First-principles data

Pb$_2$SeO$_3$F$_2$ (#8) by r2SCAN+rVV10 -> calculated density 7.45 g cm⁻³, energy above the lowest-energy combination of other phases 38 meV atom⁻¹, cohesion energy 4.06 eV atom⁻¹